With r2SCAN ΔSCF on r2SCAN+rVV10 geometries, we obtain for a C atom (in C3H9AlNO; bonded to H, O and 2 C) of the adsorbed product of the step O-AlMe(OiPr)* + NH3 → O-Al(NH2)(OiPr)* + CH4 (earlier: AlMe2(OiPr) monomer binds at O-H and loses Me as CH4) on α-cristobalite SiO2(101) with 4.9 single silanols per nm² (coverage 0.61 per nm²) (remark: its lab check passed, but had no case like this; the product may have lower forms) an E$_{B}$(C 1s) (adsorbate-free surface E$_{vac}$ = 0, calibrated to one experimental line) of 291.96 eV.